DFT results

Formula, Case, Method, Remark, Result
the reaction Cu(acac)* → Cu* + acac* on Al/Cu-terminated η2-CuAl(001) (axes b < c < a), acac: acetylacetonate, RPBE//rev-vdW-DF2, this method puts whole depositions too far uphill, reaction energy for separately adsorbed reactants and products -0.35 eV
the reaction SiF2(CH3)2* → SiF(CH3)2* + F* on Pt(111), -, RPBE//rev-vdW-DF2, not checked against measurements, reaction energy for separately adsorbed reactants and products 1.44 eV
"bare Si(100), with buckled dimers (p(2×2))", "reaction MoO2Cl* → MoO2* + Cl* (further dissociation; following MoO2Cl2 → MoO2Cl* + Cl*; the grafted Mo is bonded to one Si of the surface), 1.18 nm² cell", r2SCAN+rVV10, not checked against measurements; its electronic state is in doubt, "E_rxn to the product, at the best site located -0.13 eV"
dissociation of adsorbed CH3CCHC into CH2CCHC* and H* on Al-terminated Ni2Al3(10-11), -, optB88-vdW//rev-vdW-DF2, not checked against measurements, reaction energy for separately adsorbed reactants and products 0.17 eV
*Al(CH3CH(CH2)CH3)2Cl → *Al(CH3CH(CH2)CH3)2 + *Cl on RuAl(110) (Al/Ru termination), -, rev-vdW-DF2, this method puts whole depositions too far uphill, reaction energy for separately adsorbed reactants and products 0.14 eV
the reaction CH2CCHC* → CHCCHC* + H* on Si-terminated HfSi(210) (axes b < c < a), -, r2SCAN+rVV10//rev-vdW-DF2, not checked against measurements, reaction energy for separately adsorbed reactants and products 0.69 eV
NiCl2* dissociation to NiCl* and Cl* on the Ni/Si-terminated NiSi(111) surface at a preadsorbed H coverage of 2.6 nm⁻², 1.16 nm² cell, optB88-vdW//rev-vdW-DF2, "this method puts whole depositions too far uphill; the layer rearranges into a higher form than its reference, and a lower one may exist; it may split as it lands", reaction energy for separately adsorbed reactants and products -0.21 eV
the reaction cyclo[C(CH3)CCCHCH(O)]* → cyclo[C(CH2)CCCHCH(O)]* + H* on Ir(100), -, rev-vdW-DF2, not checked against measurements, reaction energy for separately adsorbed reactants and products -0.05 eV
reaction SiH2I2* → SiH2I* + I* on Si-terminated MnP-type RhSi(011) (axes b < a < c) precovered with 4.4 CH2CHCH2 per nm², 1.58 nm² cell, RPBE//rev-vdW-DF2, "not checked against measurements; the layer rearranges into a higher form than its reference, and a lower one may exist", reaction energy for separately adsorbed reactants and products 1.29 eV
amorphous Si3N4 with 4.3 NH2 and 4.3 NH per nm², "etch step (*N)SiF3 + HF(g) + NH3(g) → *NH + NH3(g) + SiF4(g) (HF breaking the last Si-N back bond, with NH3 as the proton's relay; once the site has reacted with 2 HF), at the Si that starts bonded to F at 1.57, F at 1.58, F at 1.59 and N at 1.68 Å, whose 1.68 Å bond breaks, 1.16 nm² cell", HSE06-D3(BJ)//r2SCAN+rVV10, "not checked against measurements; its edge-sharing tetrahedra may be unusually reactive; one patch of a glass that a learned potential made; one site of one small amorphous model; the reference surface relaxed to a lower form; the surface is metastable, as it has a lower form", ΔE_rxn with reactants and products at infinite separation -0.67 eV; ΔE (separated reactants → adsorbed products) -2.01 eV; energy change on desorption of both gaseous product molecules 1.34 eV
fluorinated (-111) facet of m-ZrO2 carrying 18.0 F per square nanometre, "ligand transfer F* + SOCl2 → Cl* + SOFCl, which hands Cl to a top Zr atom (originally bonded to 5 F and 3 O), 1.33 nm² cell", ωB97M-V//r2SCAN+rVV10, "not checked against measurements; other bonds change too; the ligand ends on another atom; the starting site has a lower form; the surface is metastable, as it has a lower form", ΔE (separated reactants → separated products) 0.22 eV
the reaction Ni(tmeda)(C2H5)Cl* → Ni(tmeda)Cl* + C2H5* on Al-terminated NiAl(100), tmeda: tetramethylethylenediamine, rev-vdW-DF2, this method puts whole depositions too far uphill; a bond is so stretched that an adsorbate may be little more than its pieces; a pose with a barely broken bond is lower, reaction energy for separately adsorbed reactants and products -2.61 eV